According to HSE06 on r2SCAN geometries, the recoil ejection of HfF3 from the surface of reconstructed m-HfO2(001) (initially bare) with 2.8 per nm² of O→2 F substitutions (whole-group outward normal kick of HfF3 (shared ligands counted), surface bonds 4 Hf-O + 3 F-Hf, Hf depth 1.60 Å below the highest atom, 1.06 nm² cell at 0 K) (remark: not checked against measurements) has a ΔE for removal of neutral HfF3 to infinity (all atoms frozen) of 16.13 eV.

According to PBEsol on r2SCAN geometries, the recoil ejection of AlF from the surface of initially clean Al(111) surface with F at a coverage of 4.8 × 10¹⁴ cm⁻² (kick along the outward normal to the group AlF as a whole with ligands that it shared with its neighbours, which has 8 Al-Al and 1 F-Al bonds to the surface and whose Al lies 4.36 Å below the highest atom, 0.83 nm² cell at 0 K) (remark: the same calculation in r2SCAN missed its lab check on differences between elements' cohesive energies) has a ΔE for removal of neutral AlF to infinity (all atoms frozen) of 5.00 eV.

At the r2SCAN level, the recoil ejection of H from the surface of H-capped Si(111) (one H per top Si) after extra H uptake of 6.9 per nm² (1.15 nm² slab at 0 K, outermost H launched along the outward normal, 1 bond to substrate Si) (remark: this method missed its lab check on differences between elements' cohesive energies) shows a vertical dissociation energy for removing a neutral hydrogen atom at fixed geometry of 3.82 eV.